DFT results

At the optB88-vdW level, hexagonal MoP shows a DOS within ~0.2 eV of E_F of 0.366 states/eV per atom and an average band velocity magnitude at E_F of 6.475 10⁵ m/s. At the LDA level, the neutral silicon vacancy (site 4 of 4) in TaSiC2 (P3m1, #156) (48-atom simulation cell) shows a DOS within ~0.4 eV of E_F of 0.333 states/eV per atom. At the HSE06 level, a sheet of BiSbTe3 (R3m, #160) (3-layer slab) (remark: doubtful) shows an ionization potential of 4.84 eV. According to r²SCAN, FePTe3 (C2/m, #12) (remark: doubtful: it includes the strain energy of another functional's geometry) has a formation energy from the elements of 0.09 eV per atom. According to PBEsol, the neutral silicon vacancy (next to 4 Ge) in Si2CGe (Pmm2, #25) (32-atom simulation cell) has an average outward breathing displacement of the defect's nearest neighbours of -0.434 Å and a largest host-atom relaxation distance of 0.564 Å. At the PBEsol level, the (010) surface of Sc2In3AlN6 (C2/m, #12) (slab thickness = 14.4 Å) shows an E_surf of 1.95 J m⁻². At the revPBE+D3(BJ) level, a sheet of Ge4H (with F for the outermost H) shows an ionization potential of 6.99 eV. According to PBEsol, ordered Sr1.5Ca1.5AuZn (Amm2, #38) has a ρ_calc of 5.101 g/cc, a ⟨d_NN⟩ of 3.084 Å, a cell parameter a of 4.376 Å, a b of 11.71 Å, a c of 11.54 Å and an average distance from Zn to its 9 nearest neighbors of 3.248 Å. According to revPBE, the (0001) surface of C40 NbSi2 (P6222) (4.4 Å film) has a DOS within ~0.2 eV of E_F of 0.564 states/eV per atom. According to HSE06, the (11-20) surface of AgInAsI (R3m, #160) (slab thickness = 8.6 Å) has a computed energy gap of 2.11 eV. At the LDA level, Fe4AlGeO8 (F-43m, #216) (remark: doubtful: it includes the strain energy of another functional's geometry) shows a formation energy from the elements of -1.76 eV per atom. According to PBEsol, the (0001) surface of Fe3Sn (P63/mmc, #194) (slab thickness = 8.5 Å) has a ⟨d_NN⟩ of 2.498 Å, a slab thickness between the outermost nuclei of 6.966 Å and a shortest nearest-neighbor distance of 2.436 Å. According to PBE, lanthanum on the tantalum site in a sheet of TaWS4 (substituted fraction x = 1/6) has a vacuum work function of 5.77 eV. According to r²SCAN, the (110) surface of TaReS2Te2 (Imm2, #44) (slab thickness = 10.2 Å) has a DOS within ~0.2 eV of E_F of 0.416 states/eV per atom. According to PBE, the (111) surface of Co (Fm-3m, #225) (slab thickness = 16.0 Å) has a DOS within ~0.2 eV of E_F of 0.994 states/eV per atom, a spin polarization P close to the Fermi level of -69.16 % and a largest atomic spin magnetic moment of 1.774 μ_B. At the LDA level, NiAs-type CrSb (P63/mmc, #194) (remark: doubtful) shows a DOS within ~0.2 eV of E_F of 0.690 states/eV per atom and an average band velocity magnitude at E_F of 3.535 10⁵ m/s. According to LDA, the (100) surface of ZrO2 (P42/nmc) (7.2 Å film) (remark: doubtful: it includes the strain energy of another functional's geometry) has an E_surf of 1.35 J m⁻². As measured, ZrO2 (tetragonal, P42/nmc) has a mean surface energy of 0.9 J/m² (nanostructure, surface enthalpy, nanocrystalline samples, area from XRD crystallite size, oxide melt solution calorimetry). At the PET-OMAD-S (machine-learned potential) level, Sc3InGa2N6 (C2/m, #12) shows a Hill-averaged shear modulus G_H of 97.45 GPa, a VRH-averaged elastic modulus E of 250.0 GPa, an ω_max(Γ) of the simulation cell of 631.0 cm⁻¹, a mixing energy relative to ScInN2 and ScGaN2 in the R-3m structure of 21.35 meV/atom, a Poisson's ratio ν_H in the Hill approximation of 0.283 and an isotropic aggregate V_P of 7.294 km/s. At the r²SCAN level, the (10-10) surface of MnNbC2 (P63/mmc, #194) (slab thickness = 4.9 Å) (remark: doubtful) shows a vacuum work function of 4.59 eV. According to PBE, the (110) surface of zincblende InP (F-43m, #216) (slab thickness = 4.2 Å) has an E_surf of 0.46 J m⁻². In experiments on it, the surface energy is 0.86 J/m² (single crystal, (110) face, indentation bend fracture). According to vdW-DF2, antimony on the germanium site (site 3 of 3) in ordered Ge0.75Si0.25O2 (Pmmm, #47) (substituted fraction x = 1/12) (remark: doubtful: it includes the strain energy of another functional's geometry) has a substitution energy of 2.60 eV. According to rSCAN, the neutral arsenic vacancy in InAl2P2As (P3m1, #156) (24-atom host supercell, chemical potentials taken from the elemental phases) (remark: doubtful: it includes the strain energy of another functional's geometry) has a defect formation energy of 2.31 eV. At the PET-OMat-S (machine-learned potential) level, the (100) surface of CrB-type SrSi (Cmcm, #63) (slab thickness = 9.6 Å) shows an E_surf of 0.72 J m⁻². According to PBEsol, CuPt-ordered GaAs0.5Sb0.5 (R3m, #160) has a DOS within ~0.4 eV of E_F of 0.043 states/eV per atom.